| Crystal | Symmetry | System | Theory | Mean bond length at the K site for 5-fold coordination [angstrom] |
|---|---|---|---|---|
| KRbBr₂F₂ | No. 65 | 1:1 superlattice | HSE06 | 2.786 |